{"compound": "extra S atom at the dangling bond of a C atom bound to three Si atoms near the interface of SiO₂ on the (0001) and (000-1) faces of 4H-SiC", "system": "1.0 Å from the SiO₂/4H-SiC(000-1) C-face interface (interface 2), on the 4H-SiC side", "method": "HSE06", "remark": "one site in one model; a lower structure may be missing; this method missed its lab check", "position of the +1/0 charge transition level relative to the valence-band maximum of 4H-SiC [eV]": 0.57, "position of the 0/-1 charge transition level relative to the valence-band maximum of 4H-SiC [eV]": 1.61}